Q: What does PBEsol give for tetragonal Ta-Cr-Au compound Ta7CrAu4 in No. 107?
A: The average DOS within approximately ±0.4 eV of the Fermi level is 0.621 states/eV per atom.

Task: estimate the LDA result for orthorhombic copper cobalt sulfide Cu2CoS3 in No. 59 (uniaxially strained by +0.5% along [001]).
Answer: average DOS within approximately ±0.4 eV of the Fermi level 0.698 states/eV per atom

Q: What does LDA give for trigonal Pd-Sn-Pb compound Pd9SnPb2 in No. 164?
A: The average DOS within approximately ±0.4 eV of the Fermi level is 0.469 states/eV per atom.

Task: estimate the PBEsol result for orthorhombic V-Pt-Ga compound VPtGa in No. 63 (uniaxially strained by -4.5% along [010]).
Answer: average DOS within approximately ±0.4 eV of the Fermi level 0.912 states/eV per atom, largest local magnetic moment (spin contribution) 1.179 Bohr magnetons and applied uniaxial stress (σ > 0 for tension) -11.46 GPa

Task: estimate the PBEsol result for pyrite iridium oxide (+1.5% biaxial strain parallel to (001)).
Answer: average DOS within approximately ±0.4 eV of the Fermi level 0.624 states/eV per atom, strain energy per atom 6.510 meV/atom and mean in-plane stress σ∥ (positive = tensile) 7.395 GPa

Task: estimate the LDA result for TaNb2MoC4 in P1 (Cm order) (remark: doubtful: the cells may differ in a second way, such as a distortion that only some of them made, so their differences needn't come from the stated change).
Answer: average DOS within approximately ±0.4 eV of the Fermi level 0.323 states/eV per atom

Q: What does PBEsol give for trigonal niobium tungsten titanium carbide Nb3WTi2C6 in No. 164?
A: The average DOS within approximately ±0.4 eV of the Fermi level is 0.350 states/eV per atom, the polycrystalline shear modulus in the Voigt-Reuss-Hill approximation is 210.7 GPa, the VRH-averaged elastic modulus E is 515.9 GPa, the C11 is 580.8 GPa, the C12 is 157.2 GPa and the C13 is 197.7 GPa.

Q: What does r2SCAN give for NbSn4S6Se4 in P3m1?
A: The average DOS within approximately ±0.4 eV of the Fermi level is 0.175 states/eV per atom.

Q: What does r2SCAN give for VTi2Si3C6 in P3m1?
A: The average DOS within approximately ±0.4 eV of the Fermi level is 0.276 states/eV per atom.

Q: What does PBEsol give for Lu6Se5 in C2/m (+1.6% biaxial strain in the (001) plane)?
A: The average DOS within approximately ±0.4 eV of the Fermi level is 0.534 states/eV per atom, the strain energy per atom is 3.746 meV/atom and the mean in-plane stress σ∥ (positive = tensile) is 1.707 GPa.

Task: estimate the PBEsol result for Mg6MnAs2 in P-62c (remark: not the ground state).
Answer: average DOS within approximately ±0.4 eV of the Fermi level 0.603 states/eV per atom, spin polarisation in the vicinity of the Fermi level -66.74 %, largest local magnetic moment (spin contribution) 3.508 Bohr magnetons and ΔE relative to the P-62m ordered structure (50% unlike pairs) 45.40 meV/atom

Task: estimate the PBEsol result for triclinic Pd-Cu-Au-In compound Pd6CuAuIn2 in No. 2 (+1.6% biaxial strain parallel to (001), zero out-of-plane strain).
Answer: average DOS within approximately ±0.4 eV of the Fermi level 0.451 states/eV per atom, strain energy per atom 9.196 meV/atom and mean in-plane stress σ∥ (positive = tensile) 5.648 GPa